DFT results

PW6B95-D3(BJ)//ωB97X-D3(BJ) predicts that the gas-phase reaction HfCpCl3 + Si(OH)(OSiH3)3 → Hf(OSi(OSiH3)3)CpCl2 + HCl (second reactant: a molecular model of a lone silanol; surface modeled: silica) (remark: not checked against measurements) has an enthalpy of reaction at 298 K of -12.5 kJ mol⁻¹.

ωB97M-V//ωB97X-D3(BJ) gives the gas-phase formation of MoO(CH3O)F3 and HF from MoOF4 and CH3OH by protonolysis (remark: this method missed its lab check on transition metals' reaction enthalpies) an enthalpy of reaction at 298 K of -4.4 kJ mol⁻¹, a molar Gibbs energy change on reaction at 100 °C and a pressure of 1 bar of -3.4 kJ mol⁻¹, a molar Gibbs energy change on reaction at 200 °C and a pressure of 1 bar of -2.8 kJ mol⁻¹, a molar Gibbs energy change on reaction at 300 °C and a pressure of 1 bar of -2.2 kJ mol⁻¹ and a molar Gibbs energy change on reaction at 400 °C and a pressure of 1 bar of -1.7 kJ mol⁻¹.

ωB97M-V//PBE0-D3(BJ) predicts that the gas-phase reaction P(NMe2)3 + H2O → P(NMe2)2(OH) + HNMe2 (remark: not checked against measurements) has a reaction enthalpy at 298 K of -18.6 kJ mol⁻¹, a Gibbs free energy change of the reaction at 298 K and 1 bar of -27 kJ mol⁻¹, a Gibbs free energy change of the reaction at 500 K and 1 bar of -34 kJ mol⁻¹ and a Gibbs free energy change of the reaction at 700 K and 1 bar of -41 kJ mol⁻¹.

CCSD(T)//ωB97X-D3(BJ) predicts that the vapor-phase conversion of MoO2I2 and AlH3 into MoH(O)2I and AlH2I by exchange of ligands (remark: not checked against measurements) has an enthalpy of reaction at 298 K of -12.4 kJ mol⁻¹.